DFT results

La₄Pd₃O₈ (I4/mmm), (001) in-plane biaxial strain of -0.8%
functional: MACE-MPA-0 (machine-learned potential)
frequency of the lowest Γ-point optical mode (negative values denote imaginary frequencies): -65.28 cm-1

Sb₂AlP₂As (P3̄m1)
functional: SG4
frequency of the lowest Γ-point optical mode (negative values denote imaginary frequencies): 69.19 cm-1